We ran r2SCAN+U on LiCrPO4 (Pnma, no. 62) and found that its formation energy is -2.41 eV per atom.

We ran r2SCAN on RbGe3As3 (Cmc21, no. 36) and found that its formation energy is -0.26 eV per atom.

When BaTeSe (Ima2, no. 46) is calculated with r2SCAN, the formation energy is -1.52 eV per atom.

When PO2 (Cm, no. 8) is calculated with r2SCAN+rVV10, the formation energy is -1.98 eV per atom.

When Tl2YCuTe3 (P63/mmc) is calculated with r2SCAN+rVV10, the formation energy is -0.78 eV per atom.

When EuScIr4 (F-43m, no. 216) is calculated with r2SCAN, the formation energy is -0.66 eV per atom.

We ran r2SCAN+rVV10 on Cs2CuAsSe4 (Fddd, no. 70) and found that its formation energy is -0.72 eV per atom.

When LuHfHO3 (P21, no. 4) is calculated with PBE, the formation energy is -2.79 eV per atom.

When Mn2Cl5 (C2/c, no. 15) is calculated with r2SCAN, the formation energy is -1.40 eV per atom.

When Pd7As2Te2 (Imm2, no. 44) is calculated with r2SCAN, the formation energy is -0.27 eV per atom.

When SrIrSi (P4/nmm, no. 129) is calculated with r2SCAN, the formation energy is -0.82 eV per atom.

When YScSi3 (Fmmm, no. 69) is calculated with r2SCAN, the formation energy is -0.67 eV per atom.

When K2CuF5 (Pnma, no. 62) is calculated with r2SCAN, the formation energy is -2.46 eV per atom.

We ran PBE on RhPSe (Pca21) and found that its formation energy is -0.67 eV per atom.

When Ho5O5Br3Cl2 (P4/nmm, no. 129) is calculated with r2SCAN+rVV10, the formation energy is -3.41 eV per atom.

We ran PBE on YOs2Si2 (I4/mmm, no. 139) and found that its formation energy is -0.71 eV per atom.